Simulation summary

Calculations on a Ta–La defect pair (TaZr–LaZr) in monoclinic zirconia (charge +1, spin 1/2, about C1 symmetry, nucleus: Ta with 7 O at 1.90 to 2.33 Å, part of the defect, 2.12 Å from the atom with the most spin) with PBEsol on HSE06 geometries (remark: transition-metal guests' couplings missed their lab check; a lower, rearranged state exists; the isotropic part lacks core polarization) yield an axial ¹⁸¹Ta hyperfine coupling b (A∥ = a + 2b) of 2.59 MHz. With r2SCAN on HSE06 geometries, we obtain for Ta on Hf's site in HfZrO4 (Pc) (polar orthorhombic phase, Hf and Zr in alternate (001) planes, charge -2, spin 1/2, about C1 symmetry, nucleus: Ta with 6 O at 2.06 to 2.36 Å, part of the defect and with the most spin) (remark: transition-metal guests' couplings missed their lab check; this charge is never the stable one; the orbital term is left out, and may be large; the isotropic part lacks core polarization; in a test radical the isotropic part was over 25% off the all-electron value) an axial ¹⁸¹Ta hyperfine coupling b (A∥ = a + 2b) of 34.9 MHz.